At the BLYP level, a neutral Sc-site vacancy (site 3 of 3) in Sc5ZrSb6 [C2/m, monoclinic] (supercell size: 48 atoms, reference: pure elements) (remark: doubtful: it includes the strain energy of another functional's geometry) shows a formation enthalpy of 2.22 eV.

According to SevenNet-l3i5 (machine-learned potential), a neutral Pd-site vacancy in Ba2PdSe [R-3m, rhombohedral] (supercell size: 28 atoms, reference: pure elements) has a formation enthalpy of 0.17 eV.

According to HSE06, a neutral Sr-site vacancy in SrPb2SnTe4 [P4/mmm, tetragonal] (supercell size: 32 atoms, reference: pure elements) (remark: doubtful: it includes the strain energy of another functional's geometry) has a formation enthalpy of 5.27 eV.

According to PET-MAD-S 1.6 (machine-learned potential), a neutral Sc vacancy (site 1 of 2) in Sc4SnC2Sb [P-6m2] (32-atom cell, from the pure elements) has a formation enthalpy of 4.86 eV.

According to r2SCAN, a neutral Au vacancy in AuCuSi [F-43m] (24-atom cell, from the pure elements) (remark: doubtful: the cell's symmetry or starting geometry may have kept it from a lower structure) has a formation enthalpy of 1.59 eV.

At the mBEEF level, a neutral O interstitial in Na2AgSbCl6 [R3, rhombohedral] (supercell size: 40 atoms, reference: pure elements) (remark: doubtful: it includes the strain energy of another functional's geometry) shows a formation enthalpy of 0.67 eV.

At the r2SCAN level, a neutral Hf-site vacancy in MgSc2Hf [R-3m, rhombohedral] (supercell size: 36 atoms, reference: pure elements) shows a formation enthalpy of 2.33 eV.

At the AM05 level, a neutral Sc-site vacancy in Sc2Ta3C4 [C2/m, monoclinic] (supercell size: 27 atoms, reference: pure elements) (remark: doubtful: it includes the strain energy of another functional's geometry) shows a formation enthalpy of 5.25 eV.

At the SCAN+rVV10 level, a neutral Sb-site vacancy (site 3 of 4) in In2AlAsSb2 [P3m1, trigonal] (supercell size: 36 atoms, reference: pure elements) (remark: doubtful: it includes the strain energy of another functional's geometry) shows a formation enthalpy of 3.26 eV.

According to r2SCAN+D3(BJ)-ATM, a neutral W-on-Mo antisite (site 2 of 2) in TaWMo2S8 [Pm, monoclinic] (supercell size: 24 atoms, reference: pure elements) has a formation enthalpy of 0.19 eV.

At the rVV10 level, a neutral Ti interstitial in TiMo3Te8 [P-6m2, hexagonal] (supercell size: 36 atoms, reference: pure elements) shows a formation enthalpy of 1.01 eV.

At the vdW-DF-cx level, a neutral Cu-on-Ir antisite in Mg4IrCu3 [P4/mmm, tetragonal] (supercell size: 32 atoms, reference: pure elements) (remark: doubtful: it includes the strain energy of another functional's geometry) shows a formation enthalpy of 0.55 eV.

At the HSE06 level, a neutral Li interstitial in TiSi3C4 [Amm2] (64-atom cell, from the pure elements) (remark: doubtful: it includes the strain energy of another functional's geometry) shows a formation enthalpy of 1.20 eV.

At the optB88-vdW level, a neutral Ga-on-In antisite (site 4 of 4) in In4GaBAs6 [P1, triclinic] (supercell size: 36 atoms, reference: pure elements) (remark: doubtful: it includes the strain energy of another functional's geometry) shows a formation enthalpy of -0.59 eV.

At the r2SCAN level, a neutral P-site vacancy in Sr3Ca3As4P2 [P-62m, hexagonal] (supercell size: 36 atoms, reference: pure elements) shows a formation enthalpy of 2.18 eV.

At the PBEsol level, a neutral Pt-on-Mg antisite (site 1 of 2) in Mg3Pt12Ge [P4/mmm, tetragonal] (supercell size: 32 atoms, reference: pure elements) shows a formation enthalpy of 2.26 eV.